Computed values

At the GGA-PBEsol level, In3PTe2 [I4/mmm] (remark: without LO-TO splitting) shows a maximum zone-center phonon frequency (no LO-TO splitting) of 280 cm-1.
According to HSE, Ba2HfMnO6 [Fm-3m, No. 225] (remark: not the ground state; doubtful) has a hole effective mass (harmonic mean over directions) of 1.162 m0.
According to SCAN, W4SeS3Te4 [Cm, No. 8] (remark: doubtful: it includes the strain energy of another functional's geometry) has an enthalpy of formation of -0.4 eV per atom.
At the TPSS level, CsAcSe2 [P6_3/mmc, No. 194] (biaxially strained by +0.8% in the (11-20) plane) shows a strain energy Es of 0.793 meV per atom and an average in-plane stress (σxx + σyy)/2 (tensile > 0) of 0.426 GPa.
At the r²SCAN level, Ga4SiGeTe2 [I-4, No. 82] (remark: doubtful) shows a static dielectric constant of 15.
According to DD-RSH-CAM+SOC, Y4Cu4O4SSe3 [P4mm, No. 99] has a computed energy band gap of 3.1 eV.
According to HSE, Sr2Au4ZnAgAl4 [C2/m, No. 12] (at 0.5 GPa) has a computed energy band gap of 0.0 eV.
According to PET-MAD-S 1.6 (machine-learned potential), Cd4S2SeTe [R3m, No. 160] has a V/N of 28 Å³/atom.
According to PET-MAD-S 1.6 (machine-learned potential), Mg2Zn3Al [R-3m, No. 166] has a V/N of 17 Å³/atom.
At the HSE level, CsBe4P3 [P4/mmm, No. 123] shows a computed energy band gap of 1.4 eV.
At the BEEF-vdW level, CoCu2SiSe4 [I-42m, No. 121] (remark: not the ground state) shows a net spin moment of 0.4 Bohr magnetons per atom.
According to r2SCAN+SOC, ScTiSnN [P-3m1, No. 164] has an enthalpy of formation of -1.3 eV per atom.